Within DFT (PBEsol), BiCu$_{4}$LiO$_{4}$ in C2 ((001) in-plane biaxial strain of -1.5%) is found to have a longest Li–X distance (X = first-shell neighbor) of 2.067 Å and a strain along the (001) plane normal of 1.331 %.